DFT results

| Formula | Symmetry | System | Theory | Result |
|---|---|---|---|---|
| Si₂N₂O (disilicon dinitride oxide) | - | knocked-on silicon atom, sinoite-type, c < b < a setting, N_3O_1 site, 200-atom supercell, 0 K, PKA directed ~3° from a back-bond direction pointing away from that neighbour, 68° from a nearest-neighbour bond direction, 81° to the c axis, impact parameter 1.6 Å to the N atom 0.7 Å ahead | r²SCAN molecular dynamics | greatest kinetic energy of any other atom (after a recoil of 24.8 eV) 4.4 eV; greatest kinetic energy of any other atom (after a recoil of 29.7 eV) 6.1 eV; greatest kinetic energy of any other atom (after a recoil of 35.7 eV) 4.5 eV; greatest kinetic energy of any other atom (after a recoil of 39.1 eV) 2.3 eV; greatest kinetic energy of any other atom (after a recoil of 42.8 eV) 2.7 eV |
| cubic MgO (magnesia) | Fm3̄m | knocked-on magnesium atom, T = 0 K, N = 184 atoms, CN = 6 (O), PKA direction [-1 -0.88 -0.23], 42° off the PKA→O bond vector, impact parameter b = 0.6 Å to Mg 2.9 Å ahead | r²SCAN molecular dynamics | greatest kinetic energy of any other atom (after a recoil of 11.9 eV) 1.9 eV; greatest kinetic energy of any other atom (after a recoil of 14.3 eV) 2.6 eV; greatest kinetic energy of any other atom (after a recoil of 17.2 eV) 3.6 eV; greatest kinetic energy of any other atom (after a recoil of 20.6 eV) 4.9 eV; greatest kinetic energy of any other atom (after a recoil of 24.8 eV) 6.7 eV; greatest kinetic energy of any other atom (after a recoil of 29.7 eV) 9.2 eV |
| MoS₂ (molybdenum disulphide) | - | knocked-on molybdenum atom, 2H, bonded to 6 S, 150-atom periodic cell, 0 K, lattice optimised with r2SCAN+rVV10, four-index PKA direction [-1 0.5 0.5 0.29], 24° from the closest bond, path 1.0 Å from the S atom lying 2.2 Å ahead | r²SCAN molecular dynamics | greatest kinetic energy of any other atom (after a recoil of 6.91 eV) 1.9 eV; greatest kinetic energy of any other atom (after a recoil of 11.9 eV) 3.8 eV; greatest kinetic energy of any other atom (after a recoil of 14.3 eV) 4.6 eV; greatest kinetic energy of any other atom (after a recoil of 17.2 eV) 5.7 eV; greatest kinetic energy of any other atom (after a recoil of 18.8 eV) 6.4 eV; greatest kinetic energy of any other atom (after a recoil of 20.6 eV) 7.1 eV |
| AlSb | F-43m | recoiling Sb atom, bonded to 4 Al, 144-atom cell at 0 K, kicked about 3° off [100], 52° from pointing at a bonded neighbour, on a line that passes 2.0 Å from the Al atom 4.7 Å ahead | r²SCAN molecular dynamics | greatest kinetic energy of any other atom (after a recoil of 6.91 eV) 0.5 eV; greatest kinetic energy of any other atom (after a recoil of 8.29 eV) 0.9 eV; greatest kinetic energy of any other atom (after a recoil of 9.95 eV) 1.2 eV; greatest kinetic energy of any other atom (after a recoil of 11.9 eV) 0.7 eV; greatest kinetic energy of any other atom (after a recoil of 13.1 eV) 0.7 eV; greatest kinetic energy of any other atom (after a recoil of 14.3 eV) 1.4 eV |
| hexagonal GaN (gallium(III) nitride) | P6₃mc | knocked-on nitrogen atom, wurtzite lattice, 4 Ga nearest neighbours, simulation cell of 192 atoms at 0 K, initial velocity at roughly 3° to [0001̄] and 3° to the direction towards a bonded neighbour, along a line passing 0.1 Å from the Ga atom 1.9 Å in front | r²SCAN molecular dynamics | greatest kinetic energy of any other atom (after a recoil of 35.7 eV) 15.6 eV; greatest kinetic energy of any other atom (after a recoil of 42.8 eV) 19.2 eV; greatest kinetic energy of any other atom (after a recoil of 51.4 eV) 23.6 eV; greatest kinetic energy of any other atom (after a recoil of 61.6 eV) 29.0 eV |
| HfO₂ (hafnia) | - | knocked-on oxygen atom, monoclinic baddeleyite, a < b < c, β = 99°, bonded to 4 Hf, 192-atom supercell at 0 K, recoil along [-0.2 -0.29 -1], 33° from pointing at a bonded neighbour, impact parameter 0.9 Å to the O atom 2.5 Å ahead | r²SCAN molecular dynamics | greatest kinetic energy of any other atom (after a recoil of 39.1 eV) 9.8 eV; greatest kinetic energy of any other atom (after a recoil of 42.8 eV) 12.3 eV |